## Sr3In2Ga4 in C2/m
DFT (r2SCAN) results
ε2^inter(0.5 eV): 23
ε2^inter(0.75 eV): 21
ε2^inter(1 eV): 15
ε2^inter(1.25 eV): 9.6
ε2^inter(1.5 eV): 17
ε2^inter(2 eV): 15

## CeFe2Br8 in C2/m
r2SCAN+U+rVV10 results
electron effective mass mn* (density of states): 17 m0
effective density of states for electrons at T = 300 K: 1.8e+21 cm^-3
energy offset of the next same-spin conduction band: 0.14 eV
hole effective mass mh*: 20 m0
hole DOS effective mass: 13 m0
valence band effective density of states Nv at 300 K: 1.2e+21 cm^-3

## DyNi4Au in F-43m
DFT (r2SCAN) results
intraband plasma frequency: 3.17 eV
square root of the mean-square Fermi velocity: 2.43 ×10⁵ m/s
ρλ: 15.4 ×10⁻¹⁶ Ω m²
spin polarization of the current: -8 %

## NiZn8Ga2 in C2/m, monoclinic
DFT (r2SCAN) results
real dielectric function ε1(633 nm): -15
imaginary dielectric function ε2(633 nm): 33

## Ti2MnFeIr2Al2 in P-4m2, tetragonal
DFT (r2SCAN) results
magnitude of ms(Mn) with SOC: 3.49 μB
magnitude of ms(Fe) with SOC: 1.83 μB
net spin magnetisation including spin-orbit coupling: 2.11 μB per formula unit

## LaCu3Se3 in R-3, rhombohedral
DFT (r2SCAN) results
bandgap (r2SCAN, SOC not included): 1.31 eV

## Sc4TiO4Se4 in C2/m
r2SCAN shifted to the HSE06 gap results
refractive index in the long-wavelength limit: 3.37
high-frequency dielectric constant ε∞: 11.3
index of refraction at 589 nm: 3.01
Δn(λ → ∞): 1.589
birefringence at 589 nm: 0.514
direct absorption edge (α = 1 μm⁻¹): 0.79 eV

## Sc8RuCu2 in C2/m, monoclinic
DFT (r2SCAN) results
shortest Sc–Cu distance: 2.57 Å
shortest Sc–Ru distance: 2.68 Å